DFT results

| formula | space group | case | theory | remark | formation enthalpy [eV per atom] | experiment |
|---|---|---|---|---|---|---|
| Y2AlN3 | C2/m | - | r2SCAN+SOC | doubtful: it includes the strain energy of another functional's geometry | -1.48 | - |
| AuNi6Al | P4/mmm | - | revTPSS | doubtful: it includes the strain energy of another functional's geometry | -0.16 | - |
| mercurous fluoride | I4/mmm | - | rev-vdW-DF2 | - | -1.23 | formation enthalpy = -485.34 kJ/mol for Hg2F2 (298 K) |
| Y2MnCoPb2 | P-4m2 | - | PBEsol | - | -0.19 | - |
| Ni2GeSi | Pmn21 | - | PET-OMat-S (machine-learned potential) | - | -0.38 | - |
| Sr2CdMoS6 | I4/m | - | LDA | doubtful: it includes the strain energy of another functional's geometry | -1.10 | - |
| Cu3Co | P4/mmm | - | PET-OMat-S (machine-learned potential) | - | 0.17 | - |
| HfW2CN2 | P3m1 | - | SevenNet-0 (machine-learned potential) | doubtful: it relaxed to a cell whose proportions differ from the given one's by over 8% | -0.43 | - |
| AlP | P-6m2 | - | LDA | - | -0.18 | AlP (F-43m): formation enthalpy = -166.5 kJ/mol (single crystal, 298 K) |
| RuNiAl4 | R-3m | - | MACE-MPA-0 (machine-learned potential) | - | -0.40 | - |
| Li2MgPb | P6_3/mmc | - | PET-OMat-S (machine-learned potential) | - | -0.23 | - |
| Zn3S2Se | P6_3mc | - | r2SCAN+D3(BJ) | doubtful: it includes the strain energy of another functional's geometry | -0.96 | - |
| NbMoTe4 | - | 2D slab | optB88-vdW | doubtful: it includes the strain energy of another functional's geometry | -0.21 | - |
| SrSnTi2O6 | P4mm | - | PW91 | doubtful: it includes the strain energy of another functional's geometry | -2.70 | - |
| PdNi3Si2 | P-3m1 | - | PBE | - | -0.50 | - |
| CsInHf2O6 | P4/mmm | - | r²SCAN | doubtful: it includes the strain energy of another functional's geometry | -2.72 | - |